Rb2HCl in No. 123
functional: r2SCAN0
remark: doubtful: it includes the strain energy of another functional's geometry
mixing energy relative to RbCl and RbH in the Fm-3m structure: 26.06 meV/atom